Simulation summary

PbHgTe2 in R-3m, no. 166 (at a pressure of 4 GPa) was studied in PET-OMat-S (machine-learned potential), where its volume equals 29.6 Å³ per atom.
KLi3GeO4 in P-1, no. 2 (biaxially strained by -1.5% in the (001) plane) was studied in DFT-PBEsol, where its volume equals 10.9 Å³ per atom.